We ran PET-OMAD-S (machine-learned potential) on AuInSn (space group P42/mmc) (remark: without LO-TO splitting) and found that its maximum zone-center phonon frequency (no LO-TO splitting) is 142 cm-1. When Sr2CaPbTe4 (space group P2/m, monoclinic) is calculated with MACE-MPA-0 (machine-learned potential), the frequency of the lowest Γ-point optical mode (negative values denote imaginary frequencies) is 42.61 cm-1. We ran HSE06 on LiGaSTe (space group I212121) and found that its me* is 0.32 mₑ. We ran r2SCAN+rVV10 on Pb4ZnS5 (space group I-4m2, tetragonal) and found that its volume per atom is 30.9 Å³ per atom. When Ga6N2P3As (space group P3m1, trigonal) is calculated with r²SCAN, the DOS near EF (about ±0.4 eV) is 0.047 states/eV per atom. When CaHgBr2 (space group R-3m) is calculated with WC, the volume per atom is 36.4 Å³ per atom. When Na2InGaH4 (space group Amm2, orthorhombic) (+0.8% [001] uniaxial strain) is calculated with PET-OMat-S (machine-learned potential), the energy relative to the unstrained structure is 0.104 meV atom⁻¹ and the σ (uniaxial, tension positive) is 0.242 GPa. We ran SOGGA on Cd2Zn2SeTe3 (space group Cm, monoclinic) and found that its direction-averaged hole mass mh (harmonic mean) is 0.144 mₑ.